Computed values

N on P's site next to P on In's site in zinc-blende InP (space group F-43m) (charge +1, spin 1/2, about C3v symmetry, nucleus: P with 4 In at 2.55 to 2.56 Å, 3.71 Å from the atom with the most spin, mean of 3 alike) was studied in DD-PBE0 on HSE06 geometries (remark: this charge is never the stable one; the isotropic part lacks core polarization), where its isotropic ³¹P hyperfine coupling a equals 6.53 MHz and its axial ³¹P hyperfine coupling b (A∥ = a + 2b) equals 10.4 MHz. The N–vacancy complex (N_P–V_Ga) in gallium monophosphide (charge -1, spin 1, about C3v symmetry, nucleus: P with 4 Ga at 2.36 to 2.37 Å, 3.92 Å from the atom with the most spin, mean of 3 alike) was studied in r2SCAN on HSE06 geometries (remark: the isotropic part lacks core polarization), where its isotropic ³¹P hyperfine coupling a equals 14.4 MHz and its axial ³¹P hyperfine coupling b (A∥ = a + 2b) equals 6.57 MHz.